Cd2Co3O8 (P-1) by r2SCAN+U -> E_form -1.08 eV per atom
Fr2TlAlF6 (Fm-3m) by DFT-r2SCAN -> E_form -3.17 eV per atom
K15Pb2 (I4/mmm) by DFT-r2SCAN -> volumetric mass density 1.47 g cm⁻³, formation energy with respect to competing phases 26 meV atom⁻¹, energy of cohesion 1.14 eV per atom, density of states at the Fermi energy 0.71 per eV per atom
ScIn (Pm-3m) by DFT-PBE -> net spin moment 0.00 μ_B/atom
BaHfF6 (P42/mcm) by DFT-r2SCAN -> calculated E_g (direct) 8.22 eV
Li2MoCl4 (P4/mcc) by r2SCAN+U+rVV10 -> cell volume per atom 22.8 Å³ per atom
V3O2(PO4) (P-1) by r2SCAN+rVV10 -> maximum magnetic moment on an individual atom 1.87 μ_B, saturation magnetization 0.00 T, absolute spin polarisation at the Fermi level 0.0 %, energy change from FM to the most stable non-FM ordering -174 meV per magnetic atom
LuHf2TaO8 (C2) by DFT-r2SCAN -> calculated energy band gap 4.19 eV
LaScGe3 (P63/mmc) by DFT-r2SCAN -> cell volume per atom 22.3 Å³ per atom
Mg3WN4 (Pmn21) by DFT-r2SCAN -> E_form -1.08 eV per atom
BeP2 (Pna21) by HSEsol -> calculated energy band gap 1.93 eV
Cs2MnAuCl6 (I4/mmm) by DFT-PBE -> volumetric mass density 3.81 g cm⁻³, energy of cohesion 3.02 eV per atom
CsTl4I5 (P4/mmm) by r2SCAN+rVV10 -> net spin moment 0.00 μ_B/atom
FeNb2S4 (Cc) by r2SCAN+rVV10 -> cell volume per atom 17.1 Å³ per atom
WSBr4 (I4) by GW (G0W0 from r2SCAN) -> calculated energy band gap 2.72 eV
HfVF6 (Fm-3m) by r2SCAN+U -> maximum magnetic moment on an individual atom 2.27 μ_B, saturation magnetization 0.00 T, energy change from FM to the most stable non-FM ordering -2 meV per magnetic atom